Compound; Symmetry; Case; Functional; Result
PbCdBr2I2; C2/m; neutral Pb-site vacancy (V_Pb), cell size N_atoms = 36; B3PW91; "calculated widest gap near the Fermi level 3.007 eV; net spin moment of the cell 2 μB; largest spin moment on one atom 0.142 μB"
Ga4NP2Sb(11-20) surface; P3m1; thickness t = 3.8 Å; PBEsol; surface energy 0.26 J/m²